1. ZrNi4Ga [F-43m]: r2SCAN-L electronic DOS in a window of about ±0.4 eV centered on the Fermi energy 0.846 states/eV per atom
2. tetragonal ScCr₂Pd₉ [P4/mmm], neutral Cr antisite on the Pd site (CrPd) (site 3 of 4), 48-atom simulation cell: TASK (remark: not the ground state) electronic DOS in a window of about ±0.4 eV centered on the Fermi energy 0.907 states/eV per atom, DOS spin polarization near E_F 42.27 %, total spin magnetic moment of the cell 33.91 μ_B, maximum spin magnetic moment on a single atom 3.866 μ_B
3. monoclinic Sc₈AgGa₂ [C2/m], neutral vacant Sc site (VSc) (13-fold site), 33-atom simulation cell: r2SCAN meta-GGA (remark: doubtful: a label or description may not fit the structure that was computed) electronic DOS in a window of about ±0.4 eV centered on the Fermi energy 1.119 states/eV per atom
4. orthorhombic dinickel boride (Ni₂B) [Pnma]: DFT-LDA electronic DOS in a window of about ±0.4 eV centered on the Fermi energy 0.596 states/eV per atom
5. orthorhombic Ta₃NbW₄ [Pmmm], neutral Nb antisite on the Ta site (NbTa) (site 1 of 2), 32-atom simulation cell: r2SCAN meta-GGA electronic DOS in a window of about ±0.4 eV centered on the Fermi energy 0.734 states/eV per atom
6. L21 HfNi₂Sn, W atom occupying a Hf lattice site (WHf), substitution level 1/8: DFT-LDA electronic DOS in a window of about ±0.4 eV centered on the Fermi energy 0.490 states/eV per atom
7. Sc4RhPd2In [R-3m], Li substituting for Pd, 1 in 8: HSE06 hybrid DFT electronic DOS in a window of about ±0.4 eV centered on the Fermi energy 0.452 states/eV per atom
8. SrAu8Ag3 [Cm]: HSE06 hybrid DFT electronic DOS in a window of about ±0.4 eV centered on the Fermi energy 0.239 states/eV per atom
9. hexagonal Co₇B₃ [P6₃mc], Fe atom occupying a Co lattice site (FeCo) (site 1 of 3), substitution level 1/28: HSE06 hybrid DFT (remark: doubtful: the cells may be in different spin or electronic states, so their differences needn't come from the stated change) electronic DOS in a window of about ±0.4 eV centered on the Fermi energy 0.190 states/eV per atom, DOS spin polarization near E_F -8.05 %, total spin magnetic moment of the cell 43.74 μ_B, maximum spin magnetic moment on a single atom 2.789 μ_B
10. monoclinic In₄NAs₂Bi [Cm]: DFT (PBEsol) electronic DOS in a window of about ±0.4 eV centered on the Fermi energy 0.208 states/eV per atom
11. monoclinic Fe₃Co₄Ni₅ [P2/m], Pt atom occupying a Ni lattice site (PtNi) (site 1 of 3), substitution level 1/10: DFT-LDA electronic DOS in a window of about ±0.4 eV centered on the Fermi energy 0.983 states/eV per atom, DOS spin polarization near E_F -42.12 %, total spin magnetic moment of the cell 34.58 μ_B, maximum spin magnetic moment on a single atom 2.671 μ_B
12. Ca2Ir4Ga3Al [P-4m2], In substituting for Ga (4-fold site), 1 in 12: GAM electronic DOS in a window of about ±0.4 eV centered on the Fermi energy 0.407 states/eV per atom